LAK on r²SCAN geometries predicts that an O atom (bonded to 2 In and 2 Zn; 3.54 Å from the defect) at interstitial H (charge -1; as a hydroxyl; nearest metals Zn at 2.4 Å, In at 2.7 Å, Zn at 2.8 Å, In at 2.9 Å and In at 2.9 Å) in InGaZnO<sub>4</sub> (amorphous, low density, 5.24 g/cm³) (remark: such values missed their lab check; a learned potential made the glass; it may ionize in a larger cell; metals trap two of the electrons, and in HSE06 such forms are almost never as stable as charge +1; the sign means little, as η is near 1) has a ¹⁷O quadrupolar coupling constant C_Q of 1.70 MHz.